DFT results

Task: estimate the r2SCAN result for a neutral N vacancy in Sc3AlN2 [P63/mmc] (48 atoms per supercell).
Answer: average outward breathing displacement of the defect's nearest neighbours 0.067 angstrom and maximum host-atom displacement Δr_max 0.072 angstrom

Q: What does DSH+SOC give for Mg6La3Zn3AsP8 [P31m] (dopants close together)?
A: The calculated largest energy gap near the Fermi level is 1.087 eV and the calculated HOMO-LUMO energy gap ΔEHL is 1.087 eV.